First-principles data

[r2SCAN+rVV10] Ge(111), with one F on each top Ge atom, etch step H(g) → H (on the site's neighbour Ge), with the surface's Ge-Ge parted (the first reaction of H• near the Ge-Ge back bond of (*Ge)2GeF2; once the site has reacted with 1 F2), 1.25 nm² cell (remark: this method missed its lab check on barriers; an adsorbed atom starts beneath the surface; another bond may react more easily; no saddle was found; semilocal DFT tends to lower or remove radicals' barriers): activation energy E_a referenced to the path's starting point = 0.00 eV